Computed values

[DFT-r2SCAN] Ni₅Ge (Cmmm, No. 65): density of states within about 0.2 eV of the Fermi level = 0.877 states/eV per atom, spin polarisation near the Fermi level = -54.36 %, largest spin moment on one atom = 0.437 μB